Relaxed structures from a DFT study of the ligand transfer F* + AlCl(CH3)2 → Cl* + AlF(CH3)2, which hands Cl to a top Al atom (originally bonded to 5 F; already with 1 Cl in place of as many F) on α-AlF3(01-12) at its fivefold site

They can include metastable forms and reference structures, such as a clean host or a free molecule. Learned potentials proposed many of the starting structures, and made any amorphous part.

A slab (Al49C2Cl2F143H6), relaxed in r2SCAN+rVV10 with the first 56 atoms held:
202
Lattice="13.872 0 0 0.5614 13.8607 0 0 0 27.5" pbc="T T F"
F 6.68 0.451 6
F 13.616 0.451 6.001
F 3.353 3.916 6
F 10.285 3.914 6.001
F 6.958 7.379 6.001
F 13.898 7.383 6
F 3.633 10.847 6
F 10.57 10.849 6
F 1.965 0.369 7.363
F 8.901 0.369 7.363
F 3.991 1.794 7.396
F 10.927 1.794 7.397
F 5.574 3.834 7.363
F 12.509 3.834 7.362
F 0.663 5.26 7.395
F 7.6 5.259 7.396
F 2.246 7.3 7.363
F 9.181 7.299 7.362
F 4.272 8.725 7.396
F 11.207 8.725 7.395
F 5.854 10.765 7.363
F 12.791 10.765 7.363
F 0.944 12.19 7.396
F 7.88 12.19 7.396
Al 0.153 0.141 7.579
Al 7.089 0.141 7.579
Al 3.762 3.606 7.579
Al 10.697 3.606 7.58
Al 0.434 7.072 7.579
Al 7.37 7.071 7.579
Al 4.042 10.536 7.579
Al 10.978 10.537 7.579
Al 3.605 0.18 7.966
Al 10.541 0.18 7.967
Al 0.277 3.646 7.966
Al 7.214 3.645 7.967
Al 3.886 7.111 7.966
Al 10.822 7.111 7.965
Al 0.559 10.576 7.966
Al 7.494 10.576 7.966
F 6.93 1.913 8.076
F 13.866 1.913 8.076
F 2.002 3.298 8.083
F 8.938 3.297 8.086
F 3.603 5.378 8.076
F 10.539 5.378 8.075
F 5.611 6.763 8.085
F 12.546 6.763 8.082
F 7.211 8.843 8.075
F 14.147 8.843 8.077
F 2.283 10.227 8.084
F 9.219 10.228 8.083
F 3.883 12.308 8.076
F 10.819 12.308 8.077
F 5.891 13.693 8.084
F 12.827 13.693 8.084
F 4.137 3.336 9.416
F 11.071 3.34 9.434
F 0.809 6.805 9.42
F 4.419 10.273 9.424
F 11.358 10.265 9.419
F 1.094 13.736 9.423
F 8.028 13.725 9.418
F 7.729 6.82 9.463
F 3.292 0.607 9.614
F 10.231 0.617 9.615
F 6.901 4.08 9.605
F 13.842 4.07 9.616
F 3.593 7.544 9.614
F 10.523 7.522 9.62
F 7.182 10.981 9.619
F 14.117 11.004 9.614
F 7.604 2.004 10.846
F 11.496 12.415 10.848
F 5.458 0.598 10.883
F 12.397 0.604 10.879
F 0.677 2.017 10.879
F 9.07 4.047 10.914
F 2.137 4.073 10.883
F 4.279 5.481 10.867
F 11.228 5.47 10.893
F 12.674 7.527 10.892
F 7.884 8.933 10.943
F 0.945 8.951 10.875
F 2.408 11 10.881
F 9.345 10.987 10.868
F 4.556 12.416 10.876
F 5.75 7.531 10.951
Al 0.276 0.279 11.138
Al 7.212 0.268 11.132
Al 3.883 3.744 11.131
Al 0.554 7.21 11.137
Al 4.161 10.675 11.141
Al 11.095 10.674 11.133
Al 10.828 3.74 11.159
Al 7.5 7.194 11.228
Al 3.743 0.282 11.348
Al 10.685 0.273 11.346
Al 0.423 3.748 11.35
Al 7.343 3.73 11.315
Al 4.026 7.214 11.347
Al 10.965 7.2 11.367
Al 0.694 10.679 11.351
Al 7.633 10.666 11.357
F 3.487 2.046 11.611
F 10.44 2.039 11.638
F 5.593 3.4 11.58
F 12.546 3.409 11.614
F 7.099 5.474 11.626
F 14.04 5.509 11.615
F 2.269 6.885 11.591
F 9.23 6.853 11.615
F 3.766 8.979 11.613
F 10.71 8.971 11.611
F 5.875 10.359 11.616
F 12.812 10.359 11.612
F 7.384 12.437 11.607
F 14.316 12.443 11.613
F 2.552 13.817 11.613
F 9.492 13.815 11.606
F 6.918 0.739 12.874
F 13.844 0.744 12.877
F 3.636 4.21 12.88
F 10.544 4.217 12.916
F 14.131 7.687 12.87
F 3.859 11.154 12.876
F 10.794 11.204 12.853
F 7.652 3.376 13.031
F 7.276 7.577 12.988
F 4.127 0.008 13.068
F 0.845 3.475 13.059
F 4.374 6.924 13.056
F 11.358 6.888 13.096
F 1.08 10.408 13.071
F 8.031 10.422 13.067
F 11.64 13.834 13.064
F 11.54 9.131 14.146
F 12.698 4.103 14.326
F 7.886 5.488 14.337
F 9.068 0.633 14.412
F 4.283 2.144 14.377
F 11.31 2.076 14.373
F 0.935 5.622 14.394
F 2.402 7.583 14.394
F 9.395 7.558 14.415
F 4.557 9.084 14.383
F 6.018 11.053 14.433
F 1.25 12.543 14.385
F 8.187 12.525 14.407
Al 0.384 0.412 14.523
Al 7.329 0.386 14.517
F 2.127 0.648 14.454
Al 10.965 3.774 14.544
Al 3.982 3.875 14.538
Al 0.672 7.371 14.519
Al 4.282 10.818 14.52
Al 11.214 10.831 14.493
F 12.957 11.066 14.46
F 5.744 4.075 14.634
Al 7.65 7.268 14.746
Al 7.541 3.789 14.808
Al 3.899 0.399 14.907
Al 10.84 0.37 14.906
F 9.275 3.336 14.916
Al 0.558 3.875 14.898
Al 4.163 7.337 14.878
Al 11.137 7.52 14.887
Al 0.859 10.811 14.918
Al 7.79 10.764 14.907
F 5.908 6.964 15.015
F 5.697 0.069 15.074
F 12.641 0.052 15.11
F 0.234 2.069 15.105
F 2.352 3.53 15.076
F 3.814 5.522 15.116
F 12.909 7.097 15.072
F 0.552 9.017 15.138
F 7.448 9.008 15.095
F 2.656 10.492 15.091
F 9.606 10.456 15.063
F 4.139 12.468 15.137
F 11.063 12.459 15.146
F 7.169 2.034 15.166
Cl 10.765 5.423 15.953
F 10.96 8.257 16.379
F 3.665 0.862 16.488
F 10.543 0.863 16.469
F 7.489 4.233 16.512
F 7.936 6.847 16.467
F 3.861 7.764 16.459
F 7.538 11.219 16.488
F 0.603 11.255 16.499
Cl 0.22 4.398 16.944
H 4.971 5.811 17.535
Al 7.548 5.61 17.749
C 5.713 5.769 18.334
H 9.64 4.438 18.664
H 9.821 6.181 18.78
C 9.101 5.365 18.878
H 5.547 6.665 18.938
H 5.458 4.915 18.971
H 8.807 5.322 19.93

A slab (Al49C2Cl2F143H6), relaxed in r2SCAN+rVV10 with the first 56 atoms held:
202
Lattice="13.872 0 0 0.5614 13.8607 0 0 0 27.5" pbc="T T F"
F 6.68 0.451 6
F 13.616 0.451 6.001
F 3.353 3.916 6
F 10.285 3.914 6.001
F 6.958 7.379 6.001
F 13.898 7.383 6
F 3.633 10.847 6
F 10.57 10.849 6
F 1.965 0.369 7.363
F 8.901 0.369 7.363
F 3.991 1.794 7.396
F 10.927 1.794 7.397
F 5.574 3.834 7.363
F 12.509 3.834 7.362
F 0.663 5.26 7.395
F 7.6 5.259 7.396
F 2.246 7.3 7.363
F 9.181 7.299 7.362
F 4.272 8.725 7.396
F 11.207 8.725 7.395
F 5.854 10.765 7.363
F 12.791 10.765 7.363
F 0.944 12.19 7.396
F 7.88 12.19 7.396
Al 0.153 0.141 7.579
Al 7.089 0.141 7.579
Al 3.762 3.606 7.579
Al 10.697 3.606 7.58
Al 0.434 7.072 7.579
Al 7.37 7.071 7.579
Al 4.042 10.536 7.579
Al 10.978 10.537 7.579
Al 3.605 0.18 7.966
Al 10.541 0.18 7.967
Al 0.277 3.646 7.966
Al 7.214 3.645 7.967
Al 3.886 7.111 7.966
Al 10.822 7.111 7.965
Al 0.559 10.576 7.966
Al 7.494 10.576 7.966
F 6.93 1.913 8.076
F 13.866 1.913 8.076
F 2.002 3.298 8.083
F 8.938 3.297 8.086
F 3.603 5.378 8.076
F 10.539 5.378 8.075
F 5.611 6.763 8.085
F 12.546 6.763 8.082
F 7.211 8.843 8.075
F 14.147 8.843 8.077
F 2.283 10.227 8.084
F 9.219 10.228 8.083
F 3.883 12.308 8.076
F 10.819 12.308 8.077
F 5.891 13.693 8.084
F 12.827 13.693 8.084
F 4.137 3.335 9.416
F 11.071 3.34 9.434
F 0.809 6.805 9.421
F 4.418 10.273 9.424
F 11.359 10.265 9.419
F 1.094 13.736 9.423
F 8.029 13.724 9.418
F 7.729 6.82 9.463
F 3.292 0.607 9.614
F 10.231 0.617 9.615
F 6.901 4.08 9.605
F 13.841 4.07 9.616
F 3.593 7.543 9.615
F 10.523 7.522 9.62
F 7.182 10.981 9.619
F 14.117 11.004 9.615
F 7.603 2.004 10.845
F 11.496 12.415 10.848
F 5.458 0.598 10.882
F 12.396 0.604 10.879
F 0.677 2.017 10.879
F 9.07 4.047 10.913
F 2.137 4.072 10.883
F 4.28 5.481 10.868
F 11.228 5.47 10.892
F 12.675 7.527 10.892
F 7.884 8.933 10.942
F 0.945 8.952 10.875
F 2.408 11 10.881
F 9.345 10.987 10.868
F 4.555 12.416 10.877
F 5.75 7.531 10.951
Al 0.275 0.279 11.138
Al 7.211 0.268 11.132
Al 3.883 3.744 11.13
Al 0.555 7.21 11.137
Al 4.161 10.675 11.141
Al 11.095 10.674 11.133
Al 10.828 3.74 11.159
Al 7.5 7.194 11.228
Al 3.742 0.282 11.348
Al 10.685 0.273 11.346
Al 0.423 3.748 11.349
Al 7.342 3.73 11.314
Al 4.027 7.214 11.349
Al 10.966 7.201 11.367
Al 0.695 10.679 11.351
Al 7.633 10.666 11.357
F 3.487 2.046 11.611
F 10.44 2.039 11.639
F 5.593 3.4 11.579
F 12.546 3.409 11.614
F 7.1 5.474 11.626
F 14.04 5.509 11.615
F 2.269 6.885 11.591
F 9.23 6.853 11.615
F 3.766 8.979 11.613
F 10.71 8.971 11.611
F 5.875 10.358 11.616
F 12.812 10.359 11.612
F 7.384 12.437 11.607
F 14.316 12.443 11.613
F 2.551 13.817 11.613
F 9.492 13.815 11.606
F 6.917 0.739 12.873
F 13.842 0.745 12.877
F 3.635 4.209 12.879
F 10.545 4.218 12.915
F 14.132 7.687 12.87
F 3.86 11.152 12.876
F 10.794 11.205 12.853
F 7.652 3.375 13.03
F 7.276 7.578 12.989
F 4.128 0.007 13.067
F 0.845 3.474 13.059
F 4.375 6.925 13.058
F 11.36 6.888 13.096
F 1.08 10.409 13.071
F 8.031 10.421 13.067
F 11.64 13.834 13.064
F 11.541 9.132 14.145
F 12.698 4.103 14.326
F 7.886 5.488 14.334
F 2.126 0.648 14.449
F 9.068 0.633 14.412
F 4.283 2.143 14.375
F 11.31 2.076 14.374
F 0.936 5.622 14.392
F 2.403 7.583 14.397
F 9.396 7.558 14.413
F 4.557 9.083 14.39
F 6.018 11.052 14.435
F 1.249 12.544 14.386
F 8.186 12.525 14.405
Al 0.384 0.413 14.523
Al 7.328 0.386 14.516
Al 10.965 3.775 14.544
Al 3.982 3.874 14.537
Al 0.673 7.372 14.519
Al 4.281 10.817 14.521
Al 11.214 10.831 14.492
F 12.957 11.067 14.459
F 5.744 4.074 14.633
Al 7.651 7.268 14.746
Al 7.54 3.789 14.806
Al 3.898 0.398 14.905
Al 10.839 0.37 14.908
F 9.275 3.336 14.915
Al 0.558 3.875 14.897
Al 4.165 7.335 14.885
Al 11.138 7.52 14.886
Al 0.859 10.811 14.918
Al 7.79 10.764 14.907
F 5.91 6.963 15.019
F 5.696 0.069 15.075
F 12.641 0.054 15.112
F 0.234 2.07 15.106
F 2.353 3.529 15.076
F 3.814 5.52 15.115
F 12.91 7.096 15.072
F 0.552 9.017 15.138
F 7.449 9.007 15.097
F 2.655 10.493 15.092
F 9.607 10.456 15.063
F 4.139 12.468 15.136
F 11.063 12.459 15.148
F 7.169 2.033 15.165
Cl 10.767 5.422 15.953
F 10.962 8.257 16.378
F 3.66 0.864 16.484
F 10.541 0.864 16.47
F 7.488 4.232 16.51
F 7.942 6.846 16.463
F 3.86 7.758 16.465
F 7.541 11.221 16.488
F 0.601 11.255 16.498
Cl 0.22 4.403 16.942
H 4.966 5.502 17.553
Al 7.543 5.611 17.745
C 5.702 5.801 18.304
H 5.442 6.827 18.577
H 9.624 4.423 18.668
H 9.824 6.166 18.757
C 9.095 5.358 18.873
H 5.519 5.184 19.189
H 8.811 5.334 19.928

A slab (Al48Cl2F142), relaxed in r2SCAN+rVV10 with the first 56 atoms held:
192
Lattice="13.872 0 0 0.5614 13.8607 0 0 0 27.5" pbc="T T F"
F 6.68 0.451 6
F 13.616 0.451 6.001
F 3.353 3.916 6
F 10.285 3.914 6.001
F 6.958 7.379 6.001
F 13.898 7.383 6
F 3.633 10.847 6
F 10.57 10.849 6
F 1.965 0.369 7.363
F 8.901 0.369 7.363
F 3.991 1.794 7.396
F 10.927 1.794 7.397
F 5.574 3.834 7.363
F 12.509 3.834 7.362
F 0.663 5.26 7.395
F 7.6 5.259 7.396
F 2.246 7.3 7.363
F 9.181 7.299 7.362
F 4.272 8.725 7.396
F 11.207 8.725 7.395
F 5.854 10.765 7.363
F 12.791 10.765 7.363
F 0.944 12.19 7.396
F 7.88 12.19 7.396
Al 0.153 0.141 7.579
Al 7.089 0.141 7.579
Al 3.762 3.606 7.579
Al 10.697 3.606 7.58
Al 0.434 7.072 7.579
Al 7.37 7.071 7.579
Al 4.042 10.536 7.579
Al 10.978 10.537 7.579
Al 3.605 0.18 7.966
Al 10.541 0.18 7.967
Al 0.277 3.646 7.966
Al 7.214 3.645 7.967
Al 3.886 7.111 7.966
Al 10.822 7.111 7.965
Al 0.559 10.576 7.966
Al 7.494 10.576 7.966
F 6.93 1.913 8.076
F 13.866 1.913 8.076
F 2.002 3.298 8.083
F 8.938 3.297 8.086
F 3.603 5.378 8.076
F 10.539 5.378 8.075
F 5.611 6.763 8.085
F 12.546 6.763 8.082
F 7.211 8.843 8.075
F 14.147 8.843 8.077
F 2.283 10.227 8.084
F 9.219 10.228 8.083
F 3.883 12.308 8.076
F 10.819 12.308 8.077
F 5.891 13.693 8.084
F 12.827 13.693 8.084
F 4.137 3.338 9.419
F 11.066 3.347 9.44
F 0.806 6.807 9.426
F 7.75 6.803 9.423
F 4.42 10.268 9.424
F 11.359 10.265 9.42
F 1.093 13.734 9.423
F 8.029 13.73 9.421
F 3.294 0.601 9.616
F 10.233 0.616 9.616
F 6.91 4.075 9.613
F 13.838 4.069 9.615
F 3.577 7.535 9.616
F 10.521 7.519 9.623
F 7.179 10.998 9.614
F 14.121 10.999 9.616
F 5.459 0.593 10.882
F 12.397 0.602 10.882
F 0.673 2.014 10.881
F 7.604 2.011 10.869
F 2.132 4.066 10.874
F 9.07 4.061 10.919
F 4.279 5.48 10.877
F 11.214 5.477 10.908
F 5.742 7.53 10.881
F 12.672 7.523 10.915
F 0.948 8.946 10.878
F 7.887 8.941 10.878
F 2.413 10.991 10.886
F 9.347 10.99 10.867
F 4.558 12.408 10.883
F 11.5 12.415 10.851
Al 0.276 0.276 11.141
Al 7.213 0.272 11.138
Al 3.879 3.74 11.135
Al 0.559 7.206 11.145
Al 7.491 7.203 11.14
Al 4.165 10.669 11.142
Al 11.099 10.677 11.134
Al 10.822 3.741 11.171
Al 7.345 3.74 11.341
Al 7.636 10.67 11.346
Al 3.745 0.277 11.351
Al 10.685 0.276 11.351
Al 0.42 3.744 11.35
Al 4.031 7.208 11.352
Al 10.959 7.204 11.374
Al 0.698 10.675 11.354
F 3.49 2.041 11.611
F 10.436 2.04 11.64
F 5.592 3.412 11.59
F 12.542 3.413 11.614
F 7.097 5.505 11.608
F 14.044 5.508 11.616
F 2.278 6.883 11.611
F 9.206 6.882 11.616
F 3.778 8.97 11.617
F 10.705 8.973 11.608
F 5.883 10.346 11.608
F 12.814 10.354 11.612
F 7.388 12.433 11.612
F 14.319 12.438 11.613
F 2.553 13.812 11.61
F 9.493 13.812 11.605
F 6.915 0.728 12.875
F 13.845 0.737 12.88
F 3.592 4.205 12.873
F 10.549 4.215 12.931
F 7.203 7.663 12.881
F 14.146 7.683 12.878
F 3.871 11.127 12.881
F 10.796 11.199 12.854
F 4.129 0.001 13.069
F 7.683 3.447 13.051
F 0.822 3.47 13.062
F 4.432 6.934 13.069
F 11.309 6.888 13.115
F 1.085 10.402 13.072
F 8.031 10.39 13.06
F 11.638 13.839 13.067
F 11.524 9.117 14.131
F 2.126 0.634 14.438
F 9.064 0.618 14.424
F 4.274 2.134 14.399
F 11.287 2.079 14.404
F 12.678 4.101 14.365
F 0.936 5.614 14.386
F 7.902 5.584 14.372
F 2.426 7.561 14.415
F 4.574 9.062 14.426
F 6.027 11.024 14.422
F 1.246 12.533 14.395
F 8.177 12.517 14.407
Al 0.384 0.406 14.528
Al 7.32 0.392 14.525
Al 3.988 3.869 14.524
F 5.729 4.093 14.468
Al 7.609 7.318 14.528
Al 0.689 7.36 14.526
F 9.356 7.574 14.486
Al 4.287 10.802 14.53
Al 11.217 10.818 14.494
F 12.96 11.039 14.458
Al 10.937 3.781 14.575
Al 3.896 0.388 14.913
Al 10.834 0.364 14.917
F 9.259 3.367 14.941
Al 7.504 3.823 14.889
Al 0.553 3.869 14.905
Al 4.185 7.314 14.917
Al 11.15 7.513 14.91
Al 0.862 10.801 14.923
Al 7.795 10.77 14.904
F 12.639 0.049 15.107
F 5.689 0.052 15.079
F 7.147 2.029 15.133
F 0.24 2.063 15.113
F 2.353 3.543 15.069
F 3.851 5.517 15.12
F 5.984 6.986 15.101
F 12.917 7.091 15.066
F 0.569 9.003 15.14
F 7.464 8.972 15.118
F 9.6 10.448 15.054
F 2.659 10.477 15.093
F 4.148 12.449 15.133
F 11.069 12.443 15.14
Cl 10.735 5.457 15.982
F 10.983 8.302 16.376
F 3.626 0.823 16.493
F 10.546 0.818 16.489
F 7.32 4.275 16.476
F 3.892 7.722 16.499
F 0.597 11.235 16.503
F 7.529 11.184 16.489
Cl 0.241 4.411 16.949
